Calculated properties

We ran hybrid DFT (HSE06) on HfZrVN3 (P3m1, No. 156) (remark: not the ground state; doubtful) and found that its calculated bandgap energy is 0.00 eV. We ran SevenNet-0 (machine-learned potential) on La3As2O (Immm, No. 71) and found that its average volume per atom is 25.7 A^3/atom. We ran DFT (r2SCAN) on CaIr2Al3 (P4/mmm, No. 123) and found that its formation energy per atom is -0.72 eV/atom. When ordered Hf0.5Zr0.5N (P4/mmm, No. 123) is calculated with DFT (r2SCAN), the average volume per atom is 11.8 A^3/atom. When La2NiP2 (I4/mmm) (-1.5% biaxial strain in the (100) plane) is calculated with DFT (r2SCAN), the lowest optical phonon frequency at Γ (imaginary shown as negative) is 59.51 1/cm. We ran PBE0 on Al2SiS (I-42d, No. 122) (+2% uniaxial strain along [100], other dimensions held) and found that its calculated direct band gap is 2.783 eV. When In2GaAl3N6 (P3m1, No. 156) is calculated with PET-OMat-S (machine-learned potential), the bulk modulus K is 156 GPa. When LiBaTlSb2 (I-4m2) is calculated with DFT (r2SCAN) (remark: doubtful), the c is 14.12 angstrom. When 1T-CaI2 is calculated with DFT-LDA, the ω_max(Γ) of the simulation cell is 222.5 1/cm. We ran DFT (PBEsol) on In2AuAg (Fm-3m) and found that its electronic density of states near the Fermi level (within about 0.2 eV) is 0.400 states/eV per atom, its directionally averaged bare plasma frequency is 8.624 eV and its bulk resistivity × MFP, directional mean is 8.082 10⁻¹⁶ Ω m². We ran DFT (r2SCAN) on TiAgCu (I4mm, No. 107) (on the lattice of ZrAgCu) and found that its mean nearest-neighbour distance is 2.779 angstrom and its average distance from the Ti site to its 10 nearest neighbors is 2.853 angstrom. We ran PBEsol+U on Cs2MnF5 (P4/mmm, No. 123) and found that its largest on-site spin moment is 3.783 μ_B. We ran DFT (PBEsol) on Ta9Sn2Pb (C2/m, No. 12) (-3.6% biaxial strain in the (100) plane) and found that its lowest optical phonon frequency at Γ (imaginary shown as negative) is 45.70 1/cm. We ran SevenNet-0 (machine-learned potential) on Ga4PN2Sb (Pm, No. 6) (remark: doubtful: it relaxed to a cell whose proportions differ from the given one's by over 8%) and found that its formation energy per atom is -0.07 eV/atom. When Al2B3N5 (Imm2, No. 44) (+1% biaxial strain in the (001) plane) is calculated with DFT (r2SCAN), the unit-cell edge length a is 2.787 angstrom, the lattice parameter b is 13.86 angstrom, the c is 3.974 angstrom, the density ρ is 3.385 g/cc, the mean nearest-neighbour distance is 1.645 angstrom and the smallest first-neighbour distance of aluminum is 1.829 angstrom. When MgHg2WN4 (I-42m, No. 121) is calculated with PET-MAD-S 1.6 (machine-learned potential) (remark: without LO-TO splitting), the highest phonon wavenumber at q = 0 (without LO–TO splitting) is 848 1/cm.